1. Na6BiAs [P4/mmm]: DFT-LDA ΔE_f -0.43 eV atom⁻¹